Simulation summary

aluminum nitride (space group P6$_{3}$mc), B4 structure, fully relaxed (pure) shear in the (11$\bar{2}$0)[0001] system; r2SCAN; Cauchy shear stress at 1.4% shear strain: 1.74 GPa; Cauchy shear stress at 3.5% shear strain: 4.34 GPa; Cauchy shear stress at 7% shear strain: 8.63 GPa; Cauchy shear stress at 10.5% shear strain: 12.8 GPa; Cauchy shear stress at 14% shear strain: 16.9 GPa; Cauchy shear stress at 17.5% shear strain: 20.7 GPa
amorphous Si3N4 with 4.3 NH2 and 4.3 NH per nm², carrying the product of N-H* + Ru(EtCp)2 → N-Ru(EtCp)* + EtCpH, reaction Ru(EtCp)* + H2 → RuH(EtCp)* + H* (with that H on an atom that held the fragment), 1.16 nm² cell; optB88-vdW//r2SCAN+rVV10 (remark: not checked against measurements; its edge-sharing tetrahedra may be unusually reactive; one patch of a glass that a learned potential made; the precursor's own reaction is doubtful; the reference surface relaxed to a lower form; the slab has a lower form); E$_{TS}$ relative to the separated reactants: 0.41 eV; reaction energy with the products still adsorbed, referenced to the separated reactants: -0.35 eV
Si(001)-(2×1) surface terminated with hydrogen except at the reaction site, band of the symmetric Si-B stretch of BH2 bonded to two Si (mixed with the motion of the slab's own bonds; one mode per cell) at the reacting site after the step B2H6(g) → BH3* + BH3(g) (at the two atoms of one dimer (bare Si and bare Si)), A$_{cell}$ = 2.4 nm²; rev-vdW-DF2 (remark: the product may have lower forms); wave number (harmonic): 577 cm-1
rhombohedral bismuth telluride, B$_{\mathrm{Te}}$, 6c site, 3 Bi and 2 Te neighbors at an average distance of 3.36 Å; r2SCAN+rVV10 with HSE06 band edges (remark: spin-orbit coupling matters here, and is left out; this method missed its lab check); E(+3/−1) - E$_{VBM}$: 0.35 eV; E$_{CBM}$ - E(+3/−1): 0.49 eV
In-Ga-Zn oxide (amorphous, 3:1:1 metal atomic ratio), O atom (neighbours In at 2.06 Å (which has 5 O), In at 2.09 Å (5 O), In at 2.15 Å (5 O)), non-defective cell, melt-quench realization 1; r2SCAN ΔSCF (remark: not checked against measurements; a learned potential made the glass); oxygen 1s core-level binding energy minus its mean value in the film without defects: -0.06 eV
surface reaction CHNH$_{2}$(a) → NH$_{2}$(a) + CH(a) over Al-terminated TiAl(110) (γ phase); harmonic transition-state theory on r2SCAN+rVV10//rev-vdW-DF2 (remark: the same calculation in rev-vdW-DF2 missed its lab check on barriers; the slab's lower magnetic state isn't used); log₁₀ of the forward rate constant k$_{f}$ (s⁻¹) at 200 °C: 8.2; log₁₀ of the forward rate constant k$_{f}$ (s⁻¹) at 300 °C: 9.1; log₁₀ of the forward rate constant k$_{f}$ (s⁻¹) at 400 °C: 9.7; log10(k$_{rev}$/s⁻¹) at 300 °C, per site at unit coverages: -4.7
YRuB2 (space group Pnma), r2SCAN structure, axes b < a < c; r2SCAN; ballistic conductance per unit area across the (111) plane: 0.355 ×10¹⁵ S/m²
parallel H-MoTe$_{2}$ bilayer switching from AbA BcB to AbA CaC stacking by interlayer sliding, with +4% biaxial strain applied, stacking notation starts at the bottom, capitals mark anions; r2SCAN+rVV10 (remark: not checked against measurements); shear-type domain boundary energy (Frenkel-Kontorova): 0.794 eV/nm; tensile-type domain boundary energy (Frenkel-Kontorova): 1.302 eV/nm; domain wall width w$_{tensile}$ (FK model): 4.98 nm
amorphous InGaZnO4, O atom (bonded to 1 In, 1 Ga and 2 Zn at 1.99 to 2.23 Å), defect-free, quenched sample 7; r2SCAN (remark: such values missed their lab check; a learned potential made the glass); C_Q(¹⁷O): 1.66 MHz; EFG tensor asymmetry: 0.83
reaction Si(CH3)(OCH(CH2N(CH3)2)(CH3))* → SiOCH(CH2N(CH3)2)(CH3)* + CH3* on Cu(111); RPBE//rev-vdW-DF2; activation energy (E$_{a}$) relative to the adsorbed reactant state: 1.41 eV
ditungsten carbide (space group P$\bar{3}$1m), diffusion of interstitial cobalt; HSE06 on r2SCAN geometries (remark: not checked against measurements; a hybrid on so coarse a k-mesh is unreliable in a metal); barrier to long-range 3D migration: 2.09 eV
reaction CH$_{2}$C(C)CH$_{2}$* + O* → CH$_{2}$C(C)CH* + OH* on the Ru(0001) surface; rev-vdW-DF2 (remark: this method missed its lab check); E$_{TS}$ − E$_{IS}$, with the reactants adsorbed separately as the initial state: 1.70 eV
Ce-doped Pca21 HfO$_{2}$, 6.25% of cation sites, with (010)-layered dopants occupying adjacent cation planes in sequence, Hf$_{30}$Ce$_{2}$O$_{64}$ cell at its equilibrium lattice parameters; r2SCAN+rVV10; average volume per cation: 33.60 Å³; average anion off-centring along the polar direction, relative to the fluorite sites: 0.282 Å
monolayer H-WTe2 on a polar monolayer of α-In2Se3, 2×2 on √3×√3 cells, rotated by 30°, the polar layer strained to fit, the polar layer's dipole away from H-WTe2, which lies on its sixfold side; optB86b-vdW (remark: not checked against measurements; rough, as the gap is nearly or fully closed); valence band offset (H-WTe2's edge minus the polar layer's): 1.123 eV; valence band edge of H-WTe2 relative to the vacuum below the polar layer: -4.279 eV; conduction band offset (H-WTe2's edge minus the polar layer's): 1.307 eV; conduction band edge of H-WTe2 relative to the vacuum below the polar layer: -3.131 eV
p(2×2)-O/Ir(111) (0.25 ML, fcc hollow), surface Ir atom (bonded to O and 9 Ir, and to Zr of the adsorbate; 1.2 Å below the adsorbate-free surface's top heavy atom) beside intact adsorbed ZrCl4, adsorbate coverage of 0.98 per nm²; r2SCAN+rVV10; bonded Ir–O distance: 2.12 Å; shortest Ir-Ir bond distance: 2.62 Å; d$_{max}$(Ir–Ir): 2.85 Å; surface–adsorbate Ir–Zr bond length: 2.80 Å
rutile germanium dioxide, V$_{\mathrm{Ge}}$, charge 0, spin 1, about Cs symmetry, nucleus: O with 2 Ge at 1.78 Å, 2.21 Å from the atom with the most spin, mean of 2 alike; r2SCAN on HSE06 geometries (remark: a lower, rearranged state exists; the state is in doubt; the ground state is unsure; in a test radical the isotropic part was over 25% off the all-electron value); isotropic ¹⁷O hyperfine constant A$_{iso}$: -31.5 MHz; ¹⁷O anisotropic HFCC A$_{aniso}$ (A∥ = A$_{iso}$ + 2A_aniso): -7.84 MHz
unsupported (001) thin film of I41/amd anatase TiO$_{2}$ with a thickness of 6 metal-atom layers, 2×2 in-plane cell, uptake of 3 HF per face per 57 Å²; r2SCAN on r2SCAN+rVV10 geometries (remark: not checked against measurements; these methods wrongly put other TiO2 phases below rutile); ΔE vs. bulk rutile (P42/mnm) + free HF at 0 K: -136.1 meV per cation; relative energy of the corresponding bulk phase (bulk rutile, P42/mnm, taken as zero): -42.5 meV per cation
the fcc Cu(111) / L10 TiAl(101) junction, listed from the bottom up, matched at 18:7 surface cells, strained by up to 1%, each crystal's close-packed rows turned from the last one's by 19°; r2SCAN (remark: an idealized interface); bottom Cu net Bader charge per unit interface area: -5.6 e/nm²; net Bader charge per area σ$_{Bader}$ of the upper TiAl: 5.6 e/nm²
intact H$_{2}$ molecule in the interstitial space of amorphous In–Ga–Zn oxide (In/Ga/Zn = 4/2/3), averaged over sites neighbouring voids; HSE06 (relaxed in HSE06) (remark: a learned potential made the glass; not checked against measurements); barrier height of the easiest single hop taking H$_{2}$ to one H on metal and an OH group, charge state 0: 0.45 eV; minimum energy barrier for one H$_{2}$ hop to another site at charge 0: 1.46 eV
a-HfO$_{2}$ (6.7 OH/nm²), reaction SiH3Me → SiH2Me* + H* (SiH3Me = methylsilane), 1.19 nm² slab cell, gas phase at 10 Pa; transition-state theory on HSE06-D3(BJ)//r2SCAN+rVV10 (remark: r2SCAN+rVV10 missed its lab check on sticking probabilities; one patch of a glass that a learned potential made; the product can fall back, so it assumes a further step that takes 1 s; the product is barely a minimum; with estimated vibrations); log10 of the net rate per site in s⁻¹ at 150 °C, ignoring competing reactions: -14.5; log10 of the net rate per site in s⁻¹ at 250 °C, ignoring competing reactions: -14.3; log10 of the net rate per site in s⁻¹ at 350 °C, ignoring competing reactions: -14.2; log10 of the net rate per site in s⁻¹ at 450 °C, ignoring competing reactions: -14.2
a Ge dangling bond (backed by three Ge) near the interface of Al2O3 on Ge(001), 0.7 Å into the Ge from interface 1, the upper (001) face of Ge against Al2O3, total charge +1, reaction: Ge-H → bare Ge + H in a nearby bond; HISS (remark: one path at one site in one model; the bonds that change differ from those named; an end point may not be fully relaxed; more than one step, with one saddle converged; the path dips below its start; not checked against measurements); activation energy of the forward reaction: 0.53 eV
fragmentation pathway [SiHCl]⁺ → SiH + [Cl]⁺ (gas phase); ωB97M-V//ωB97X-D3(BJ) (remark: not checked against measurements); dissociation energy (T = 0 K): 8.36 eV
RhCl(CO)$_{2}$ adsorbed on the Rh (111) facet; RPBE//rev-vdW-DF2 (remark: the same calculation in rev-vdW-DF2 missed its lab check on binding energies); G$_{ads}$ (harmonic), 10 Pa, 200 °C: -0.51 eV; G$_{ads}$ (harmonic), 10 Pa, 300 °C: -0.23 eV; G$_{ads}$ (harmonic), 10 Pa, 400 °C: 0.06 eV
(101) surface of α-cristobalite SiO$_{2}$ with a single-silanol density of 4.9 nm⁻², O atom (in C6H15HfO3; bonded to C and Hf; one of 3 alike) of the adsorbed product of the step O-H* + Hf(OEt)4 → O-Hf(OEt)3* + EtOH, adsorbate coverage of 0.61 per nm²; PBEsol ΔSCF on r2SCAN+rVV10 geometries (remark: its lab check passed, but had no case like this; the product may have lower forms); O 1s XPS binding energy referred to the vacuum level of the surface before adsorption and calibrated to a single measured peak: 536.74 eV; ΔE$_{B}$(O 1s) relative to the substrate line: -1.20 eV
gaseous TiHF2, name: difluorohydridotitanium; binary-encounter-Bethe (BEB) theory on Hartree-Fock orbitals with an ωB97M-V threshold (remark: not checked against measurements; Hartree-Fock's electronic state may differ from DFT's); ionization rate constant K$_{iz}$ for Maxwellian electrons at T$_{e}$ = 2 eV: 1.1e-16 m³/s; ionization rate constant K$_{iz}$ for Maxwellian electrons at T$_{e}$ = 3 eV: 8.5e-16 m³/s; ionization rate constant K$_{iz}$ for Maxwellian electrons at T$_{e}$ = 5 eV: 5.6e-15 m³/s; ionization rate constant K$_{iz}$ for Maxwellian electrons at T$_{e}$ = 10 eV: 3.1e-14 m³/s
the reaction Cu(acac)2(g) + 7/2 [AlH(CH3)2]2(g) → CuAl(s) + Al(acac)(CH3)2(g) + AlH2(acac)(g) + 4 Al(CH3)3(g) + 5/2 H2(g), acac: acetylacetonate; RPBE//rev-vdW-DF2 (remark: this method missed its lab check, putting depositions too far uphill); electronic reaction energy ΔE$_{r}$: -2.39 eV; Δ$_{r}$G at 200 °C, p$_{i}$ = 1 bar for every gas: -5.38 eV; Δ$_{r}$G at 300 °C, p$_{i}$ = 1 bar for every gas: -5.94 eV; Δ$_{r}$G at 400 °C, p$_{i}$ = 1 bar for every gas: -6.51 eV
zinc-blende AlAs (space group F-43m), vacancy of As, in its lowest form at each charge; HSE06 (remark: not checked against measurements); ΔE$_{f}$ (q = +3, E$_{F}$ = E$_{VBM}$) at a hydrostatic volume change ΔV/V$_{0}$ = -1.5%: 139 meV; ΔE$_{f}$ (q = +3, E$_{F}$ = E$_{VBM}$) at a hydrostatic volume change ΔV/V$_{0}$ = +1.5%: -139 meV; change in defect formation energy at -2% biaxial strain in the (001) plane, most favorable orientation, charge state +3, Fermi level at the VBM: 370 meV; change in defect formation energy at +2% biaxial strain in the (001) plane, most favorable orientation, charge state +3, Fermi level at the VBM: 145 meV; strain-induced shift in formation energy for the lowest-energy defect orientation, uniaxial stress along [110], -1% strain, q = +3, E$_{F}$ = E$_{VBM}$: 227 meV; strain-induced shift in formation energy for the lowest-energy defect orientation, uniaxial stress along [110], +1% strain, q = +3, E$_{F}$ = E$_{VBM}$: 41 meV
tetragonal (P42/nmc) HfO2 with Al on 6.25% of the cation sites and compensating vacancies on 1.56% of the O sites, clamped to the polar phase's (001) plane at -1% biaxial strain, in its own lowest orientation, one quasi-random Hf30Al2O63 cell; r2SCAN+rVV10 (remark: this method missed its lab check; the tetragonal cell is distorted, and is tetragonal only on average); one third of the trace of the static dielectric tensor at fixed strain: 26.9; static permittivity normal to the film at fixed strain, with its fourfold axis in the film's plane: 31.1; lowest principal low-frequency permittivity at constant strain, electronic plus ionic: 19.6; middle eigenvalue of the static dielectric tensor at fixed strain: 28.8; highest principal component of the static clamped-strain permittivity: 32.3
parallel bilayer of SnS2 on H-MoTe2 in AbA BcA stacking, stacking sequence read from the bottom up, capital letters denote anions, lattice-matched by strain; r2SCAN+rVV10 (remark: not checked against measurements); distance from the top atomic plane of the lower layer to the bottom atomic plane of the upper layer: 3.263 Å; electrostatic potential difference (vacuum above minus vacuum below): -172.7 mV; in-plane rigid-layer mode frequency: 18.3 cm-1; wavenumber of the rigid-layer breathing mode: 29.0 cm-1; interlayer charge transfer (electrons moved from the lower to the upper layer): 6.56 ×10¹² cm⁻²
a shorted capacitor of polar (Pca21) Hf0.5Zr0.5O2 (001) between CoAl(110) electrodes, 8 cation planes thick, ordered alloy, CsCl-type CoAl strained to fit the film, abrupt single-domain model, polarization counted from cubic fluorite, polarized from bottom to top, with one O moved from the film's outermost layer into the electrode at the top interface, one per 79 Å², neutral cell; PBEsol with a finer k-mesh on r2SCAN+rVV10 geometries (remark: not checked against measurements; the electrode is strained by up to 6.9%; an unfinished lab check has two electrodes in the wrong order); energy cost of moving the O atom from the film into the electrode: 2.69 eV
the gas-phase dissociative electron attachment e⁻ + Ti(OMe)3(SMe) → Ti(OMe)3⁻ + SMe; r2SCAN-D4//ωB97X-D3(BJ) (remark: not checked against measurements); minimum energy thermochemically required for the reaction at 0 K: 3.10 eV
solid Zr(C6H10NO)2(NEt2)2 (C6H10NO has SMILES CN=C(C)C=C(C)[O-]), molecular crystal, space group C2/c, 2 formula units per primitive cell; rev-vdW-DF2; mean r(Zr–O): 2.086 Å; mean r(Zr–N): 2.238 Å; smallest intermolecular C–H separation: 2.77 Å; shortest nonbonded H...H distance between molecules: 2.23 Å; shortest nonbonded C...C distance between molecules: 3.41 Å